Simulation summary

According to r²SCAN on r²SCAN+rVV10 geometries, a surface Hf atom (bonded to 6 O, and to Cl of the adsorbate; 1.3 Å below the adsorbate-free surface's top heavy atom; one of 3 alike) beside the adsorbed product of the step SiCl4 → SiCl3* + Cl* on pristine (-111) facet of m-HfO2 (0.76 nm⁻² coverage) (remark: the product may have lower forms) has a ground-state Bader charge of Hf of 2.62 e, a Bader charge of Hf with the core hole (hole charge included) of 2.74 e and a range (max − min) of Hf 4f7/2 shifts over like atoms in the initial-state approximation of 0.41 eV. According to r2SCAN, an In atom (with a share of the trapped electrons; neighbours O at 2.18, 2.18, 2.28 and 2.34 Å; nearest metal In at 3.16 Å; 2.04 Å from the defect) at an O vacancy (charge 0; the missing O was bonded to 3 In and 1 Zn; nearest metals In at 2.0 Å, Zn at 2.4 Å, In at 2.5 Å, In at 2.5 Å and In at 3.0 Å) in amorphous In-Ga-Zn-O (In:Ga:Zn = 1:3:6) (remark: such values missed their lab check, which had only other elements; a learned potential made the glass; it may ionize in a larger cell; the sign means little, as η is near 1) has a ¹¹⁵In NMR quadrupolar coupling parameter C_Q of 182 MHz and a quadrupole asymmetry parameter η of 0.93. According to HSE06, the lithium-zinc pair (LiZn–ZnGa) in indium gallium zinc oxide (space group P2/m) (Ga and Zn ordered in rows, charge -1, spin 1/2, about C1 symmetry, nucleus: O with 2 Ga at 1.85 to 1.90 Å and 1 Zn at 1.99 Å, 2.83 Å from the atom with the most spin) has a smallest-magnitude principal value of the ¹⁷O hyperfine tensor of 0.37 MHz, a ¹⁷O HFC principal value A_ii (second largest in magnitude) of 0.80 MHz, a ¹⁷O principal hyperfine coupling constant (largest in magnitude) of -14.7 MHz and a core-polarization contribution to the ¹⁷O isotropic hyperfine coupling constant of 3.88 MHz. According to HSE06 on r²SCAN geometries, a Ga atom (bonded to 5 O; 3.93 Å from the defect) at interstitial H (charge -1; as H on metal; nearest metals Ga at 1.6 Å, Ga at 2.8 Å, Ga at 2.9 Å, Ga at 3.0 Å and Ga at 3.2 Å) in am-Ga2O3 (remark: such values missed their lab check; a learned potential made the glass; usually not the lowest form at this charge) has a ⁷¹Ga NMR quadrupolar coupling parameter C_Q of 16.8 MHz.